Simulation summary

Within N12-SX, a (110)-oriented surface of AgCaSr [#107] (10.7 Å film) is found to have a computed band-gap energy of 0.00 eV. Within HSE06+D3(BJ), an ultrathin sheet of W2ZrO8 [#164] (1 layer) is found to have a computed band-gap energy of 4.97 eV. Experimentally, bulk W2ZrO8 (P213) has a band gap of 4.0 eV (powder). Within SCAN+rVV10, a (100) thin film of ScTe4 (about 13 Å thick, with Se for the outermost Te) is found to have a computed band-gap energy of 0.00 eV. A (0001)-oriented surface of Sn3In [#194] (8.2 Å film) was studied in r²SCAN, where its computed band-gap energy equals 0.00 eV. Within TM, NbTa3Li3CsS12 [#148] is found to have a computed band-gap energy of 0.17 eV. A (11-20) thin film of ZnHf2N (about 10 Å thick (on the ordered crystal's own axes), with Cd for the outermost Zn) was studied in HSE, where its computed band-gap energy equals 0.00 eV. Within GGA-PBEsol, Ga6Cd3ZnLi2Ba3 [#5] is found to have a computed band-gap energy of 0.00 eV. Within GGA-PBEsol, the (110) surface of tetragonal CeC2 [I4/mmm] (7.9 Å film) is found to have a computed band-gap energy of 0.00 eV. Experiment gives bulk CeC2 (CaC2 type, I4/mmm) a band gap of 0 eV (metallic, no gap). Within r²SCAN+SOC, a (10-10)-oriented surface of Ga3PdCa3Ge2 [#189] (17.9 Å film) is found to have a computed band-gap energy of 0.00 eV. Within r²SCAN+SOC, a (100)-oriented surface of RhLaPF [#129] (9.7 Å film) is found to have a computed band-gap energy of 0.00 eV. An ultrathin sheet of Sn2Ti2NbS10 [#12] (1 layer) was studied in r²SCAN+SOC, where its computed band-gap energy equals 0.00 eV. Within GGA-PBEsol, a (110)-oriented surface of Cu4PdMg5 [#123] (8.8 Å film) is found to have a computed band-gap energy of 0.00 eV.